The (10-10) surface of SrLaIn (space group P6_3/mmc, #194) (9.7 Å film) was studied in hybrid DFT (HSE06) (remark: doubtful: it includes the strain energy of another functional's geometry), where its surface formation energy equals 1.0 J m-2. Within WC, the (100) surface of Rh3Sn (space group I4/mmm, #139) (5.9 Å film) (remark: doubtful: it includes the strain energy of another functional's geometry) is found to have a surface formation energy of 2.0 J m-2. The (100) surface of Pd4AgSn (space group C2/m, #12) (4.2 Å film) was studied in DFT (r2SCAN), where its surface formation energy equals 1.5 J m-2. The (110) surface of Rb2TeO2F4 (space group C2/m, #12) (10.4 Å film) was studied in DFT (PBEsol), where its surface formation energy equals 0.2 J m-2.